DFT results

We ran transition-state theory on optB88-vdW//r2SCAN+rVV10 on dimethylbis(methylcyclopentadienyl)hafnium adsorbed on a full inhibitor layer of butanethiol (bound by BuSH + OH* → C4H9S* + H2O; 3.3 per nm²) on amorphous HfO2 film surface with an areal OH density of 6.7/nm² (lateral cell area 1.19 nm², under 10 Pa of gas) (remark: not checked against measurements; one patch of a glass that a learned potential made; with estimated vibrations) and found that its log10 of the equilibrium fractional coverage by the intact molecule, ignoring reactions (250 °C) is -4.9.
We ran ωB97M-V without VV10//ωB97X-D3(BJ) on gaseous Co(OMe)2 (name: dimethoxocobalt) and found that its dipole moment is 0.01 D.
When F adsorbed on clean W(110), coverage 3.5 nm⁻² (0.85 nm^2 surface supercell) is calculated with r2SCAN+rVV10 (remark: this method missed its lab check on level shifts), the work function is 5.11 eV and the change in work function from the unmodified surface is 0.18 eV.
When Sm-doped polar orthorhombic Hf0.5Zr0.5O2 (Pca2₁) with Sm on 12.5% of cation sites and charge-compensating vacancies on 3.12% of O sites (unstressed, disorder represented by a single Hf14Zr14Sm4O62 quasirandom cell) is calculated with r2SCAN+rVV10 (remark: the polar phase is strongly distorted), the effective coordination number of O is 3.4 and the mean bond length of O is 2.153 Å.
We ran ωB97X-D3(BJ) on gaseous AlMe2(NEt2)⁻ (doublet, anion of: (diethylamido)dimethylaluminium) (remark: the ion is at best metastable) and found that its Hirshfeld charge on the Al atom is 0.09 e, its Hirshfeld charge on each methyl ligand is -0.34 e, its Hirshfeld charge on the diethylamido ligand is -0.41 e, its Hirshfeld spin population on the Al atom is 0.71, its Hirshfeld spin population on each methyl ligand is 0.1 and its Hirshfeld spin population on the diethylamido ligand is 0.11.
We ran ωB97M-V//r2SCAN+rVV10 on the reaction Pb(CH3)* + F* → Pb vacancy + PbF(CH3)(g) at a top Pb atom (originally bonded to 7 F) on β-PbF2 (111) surface (1.35 nm^2 surface supercell) (remark: not checked against measurements; the vacancy's form may be peculiar to r2SCAN+rVV10) and found that its desorption energy of the etch product is 2.11 eV.
We ran r2SCAN + SOC + Boltzmann transport with a constant mean free path on hexagonal CaRh3B2 (P6/mmm) (r²SCAN geometry) (remark: the same calculation in r2SCAN missed its lab check; a component's sign depends on the scattering that is assumed) and found that its ordinary weak-field Hall coefficient at 295 K (negative if electron-like) (field along a) is -0.564 ×10⁻¹⁰ m³/C, its ordinary weak-field Hall coefficient at 295 K (negative if electron-like) (field along c) is 1.52 ×10⁻¹⁰ m³/C and its ordinary weak-field Hall coefficient at 295 K (negative if electron-like) (averaged over directions) is 0.129 ×10⁻¹⁰ m³/C.
We ran HSE06 on r2SCAN geometries on Cl-doped SnO2 (P42/mnm, 1.56% of O sites substituted, 8.6×10²⁰ cm⁻³) (ordered uncharged dopants of point symmetry mm2, r2SCAN-optimized lattice of the undoped material, spin-orbit effects ignored) (remark: this method missed its lab check; another form is close in energy, and other methods may prefer it) and found that its Fermi level above the valence band edge is 3.887 eV, its rise of the absorption edge is 1.226 eV, its optical effective mass of the electrons is 0.358 m_e and its unscreened plasma energy is 1.82 eV.
When the gas-phase reaction Hf(NEtMe)(OMe)3 → Hf(NEtMe)(OMe)2 + OMe is calculated with ωB97M-V//PBE0-D3(BJ) (remark: not checked against measurements), the bond dissociation enthalpy at 298 K is 484.6 kJ/mol, the Gibbs energy of reaction at 298 K and 1 bar is 436 kJ/mol, the Gibbs energy of reaction at 500 K and 1 bar is 399 kJ/mol and the Gibbs energy of reaction at 700 K and 1 bar is 362 kJ/mol.
We ran r2SCAN+rVV10//rev-vdW-DF2 on the reaction RhF6(g) + 3/2 CH3OH(g) → Rh(s) + 3/2 CO(g) + 6 HF(g) (remark: this method missed its lab check, putting depositions too far uphill) and found that its electronic reaction energy is -4.61 eV, its reaction free energy with each gas at 1 bar (200 °C) is -8.25 eV, its reaction free energy with each gas at 1 bar (300 °C) is -8.95 eV and its reaction free energy with each gas at 1 bar (400 °C) is -9.64 eV.
We ran r2SCAN meta-GGA on an ordered alloy with Ge substituting for 1 of 32 Si atoms in Si (Fd-3m) (neutral Si31Ge supercell, space group I-43m, uniaxial tension along [111], all other stress components relaxed) and found that its distance between the Si-Si neighbours that the load stretches most (at 12.5% tensile strain) is 2.610 Å, its distance between the Si-Si neighbours that the load stretches most (at 15% tensile strain) is 2.680 Å, its distance between the Si-Si neighbours that the load stretches most (at 17.5% tensile strain) is 2.757 Å, its distance between the Si-Si neighbours that the load stretches most (at 20% tensile strain) is 2.841 Å and its distance between the Si-Si neighbours that the load stretches most (at 22.5% tensile strain) is 2.943 Å.
We ran binary-encounter-Bethe (BEB) theory on Hartree-Fock orbitals with an ωB97M-V threshold on gaseous GeH3(OH) (name: hydroxygermane) (remark: not checked against measurements) and found that its total electron-impact ionization cross section at 12 eV is 0.0978 Å², its total electron-impact ionization cross section at 15 eV is 0.666 Å², its total electron-impact ionization cross section at 20 eV is 2.02 Å², its total electron-impact ionization cross section at 30 eV is 4.08 Å², its total electron-impact ionization cross section at 50 eV is 5.70 Å² and its total electron-impact ionization cross section at 70 eV is 6.05 Å².